First-principles data

double perovskite ScCa2SbO6, electron transport by r2SCAN+SOC → Seebeck coefficient at 300 K (doping 1e+18 per cm³) -479 μV/K, Seebeck coefficient at 300 K (doping 1e+19 per cm³) -286 μV/K, Seebeck coefficient at 300 K (doping 1e+20 per cm³) -140 μV/K, Seebeck coefficient at 300 K (doping 1e+21 per cm³) -52 μV/K
BaCa2P2 (P-3m1) by r2SCAN+rVV10 → calculated least direct gap 1.77 eV